Sc2Mn3Fe (P63/mmc)
functional: SOGGA
atomic volume: 13.2 Å³ per atom

C2Cl16Si6 (P-1)
functional: revPBE0
calculated Eg: 6.79 eV

Cs₃FS (Pm3̄m)
functional: DSH
calculated minimum direct energy gap: 3.930 eV

AgLaSe₂ (R3̄m)
functional: MACE-MPA-0 (machine-learned potential)
Hill-averaged shear modulus GH: 15.47 GPa
polycrystalline Young's modulus (Hill): 42.08 GPa
second-order elastic constant C11: 92.32 GPa
second-order elastic constant C12: 44.66 GPa
second-order elastic constant C13: 35.94 GPa
second-order elastic constant C33: 54.31 GPa